crystal, symmetry, method, remark, result
tetragonal LaGaSi, I4_1md, r2SCAN+rVV10, -, density 5.90 g/cc; formation energy with respect to competing phases -16 meV/atom; cohesive energy 4.85 eV atom⁻¹; DOS at the Fermi level 0.24 per eV per atom
tetragonal BaMg2F6(101), P4/mmm, DFT (r2SCAN), may be polar, surface formation energy 0.8 J m-2
CaIn2I8, C2/m, r2SCAN+rVV10, -, ΔEf -0.9 eV atom⁻¹
hexagonal ZrS(10-12), P6_3/mmc, r2SCAN+rVV10, -, E_vac − EF 3.3 eV